Within r2SCAN+rVV10, Se substituting for Bi (site 1 of 2) in Rb3KNa2Bi2 (P3m1) (1 in 8) (remark: doubtful: it includes the strain energy of another functional's geometry) is found to have a substitution energy of -0.97 eV.